Computed values

1. RhLi₂Sb (F4̄3m, No. 216): HSE06 theoretical band gap 0.00 eV
2. ferroelectric TaLiO₃ (R3c, No. 161), +1.5% uniaxial deformation along [0001]: DD-PBE0 theoretical band gap 5.77 eV [measured: unstrained TaLiO3 (R3c): band gap 4.8 eV]
3. CaCdPH (P63mc): GLLB-SC theoretical band gap 2.61 eV
4. Cs2Cu2Cl2IBr (Amm2), +4.5% uniaxial strain along [001], other dimensions held: HSE06 theoretical band gap 3.20 eV
5. PbLi₂GeS₃Se (Cm, No. 8), biaxial ε∥ = +2%, (010) plane: TASK theoretical band gap 2.99 eV
6. Al₂MgO₄ (Cmcm, No. 63), +1% uniaxial deformation along [001]: HSE06 theoretical band gap 7.03 eV
7. SiSn (P6₃mc, No. 186): DD-PBE0 theoretical band gap 0.74 eV
8. coesite (SiO2) (C2/c), +2.4% biaxial strain in the (100) plane: DD-r2SCANH theoretical band gap 10.04 eV [measured: unstrained SiO2 (phase not stated): band gap 9.0 eV (300 K)]
9. Mg₂Cd₃SSe₄ (R3m, No. 160): HSE06 theoretical band gap 1.97 eV
10. GaLi₃ (Fm3̄m, No. 225), -3.6% equibiaxial strain in (110), other strain components zero: WC theoretical band gap 0.00 eV
11. Al₂Ga₂P₃Sb (R3m, No. 160), sheared by +2.25% between the [0001] and [11̄00] axes: RS-DDH theoretical band gap 0.75 eV
12. AuCu3-type Pd₃Y: LDA theoretical band gap 0.00 eV [measured: band gap 0 eV (a metal, no gap)]